First-principles data

Task: estimate the HSE06+TS (on r²SCAN's structures) result for NbWReS6 in P21/m (scheme: MBD-FI, parts: layers).
Answer: HSE06+TS exfoliation energy 31.7 meV/Å^2

Q: What does HSE06+TS (on r²SCAN+rVV10's structures) give for tetragonal BiOCl in P4/nmm, tetragonal (scheme: MBD-FI, parts: layers)?
A: The HSE06+TS exfoliation energy is 17.2 meV/Å^2.

Q: What does HSE06+TS give for 3R-NbS2 in R3m (scheme: MBD-FI, parts: layers)?
A: The HSE06+TS exfoliation energy is 37.3 meV/Å^2.